Calculated properties

compound	space group	case	functional	formation energy [eV]
CaCu12	C2/m	neutral Cu vacancy (site 2 of 3), 26-atom cell, Ca-rich	r²SCAN	0.83
La6P5S	C2/m, monoclinic	neutral missing P atom (site 3 of 3), relative to the pure elements, supercell of 36 atoms	PET-MAD-S 1.6 (machine-learned potential)	3.92